Computed values

* cubic Y2O3 (Ia-3), In on Y's site, on the 8a site with 6 O neighbours at a mean 2.28 Å: DD-RSH-CAM (remark: this charge state isn't settled) minimum In–O interatomic distance in charge state -2 2.62 Å, displacement of In from the lattice site in charge state -2 0.33 Å
* magnesium aluminum oxide spinel (Fd-3m), In substituting for Al: r2SCAN minimum In–O interatomic distance in charge state 0 2.12 Å, displacement of In from the lattice site in charge state 0 0.00 Å, minimum In–O interatomic distance in charge state -2 2.31 Å, displacement of In from the lattice site in charge state -2 0.40 Å
* rhombohedral BaTiO3 (R3m), In on Ba's site: r2SCAN minimum In–O interatomic distance in charge state +1 2.16 Å, displacement of In from the lattice site in charge state +1 0.73 Å, minimum In–O interatomic distance in charge state 0 2.28 Å, displacement of In from the lattice site in charge state 0 0.51 Å
* YAG (Y3Al5O12) (Ia-3d), In on Y's site: DD-RSH-CAM (remark: this charge state isn't settled) minimum In–O interatomic distance in charge state +2 2.16 Å, displacement of In from the lattice site in charge state +2 0.34 Å, minimum In–O interatomic distance in charge state +1 2.16 Å, displacement of In from the lattice site in charge state +1 0.32 Å, minimum In–O interatomic distance in charge state 0 2.22 Å, displacement of In from the lattice site in charge state 0 0.00 Å